[DFT-r2SCAN] AgNi2Mg3Ac3 [P-62m]: magnetic moment = 0.00 μB/atom
[DFT-r2SCAN] Pd6B [C2/c]: magnetic moment = 0.00 μB/atom
[DFT-r2SCAN] Ni4La3Si4 [I4/mmm]: magnetic moment = 0.00 μB/atom
[r2SCAN+rVV10] MgBa2Sb2 [Pnma]: magnetic moment = 0.00 μB/atom
[DFT-r2SCAN] PdLa2BaO5 [P4/mbm]: magnetic moment = 0.00 μB/atom
[r2SCAN+rVV10] Hf6SiBr12 [R-3]: magnetic moment = 0.00 μB/atom
[DFT-r2SCAN] Zn3As2O8 [P21/c]: magnetic moment = 0.00 μB/atom
[optB86b-vdW] InTlF6 [R-3]: magnetic moment = 0.00 μB/atom